| compound | symmetry | system | method | result |
|---|---|---|---|---|
| CdIn4P4Se | No. 160 | - | PET-MAD-S 1.6 (machine-learned potential) | elastic modulus C44 22.11 GPa; Poisson's ratio (Hill) 0.311; aggregate compressional wave velocity V_P 4.437 km s⁻¹; polycrystalline transverse sound velocity 2.322 km s⁻¹; Debye temperature from elastic constants 260.2 K |
| In4C3 | R-3m | +1.5% uniaxial strain along [11-20] | r²SCAN | average volume per atom 17.1 A^3/atom |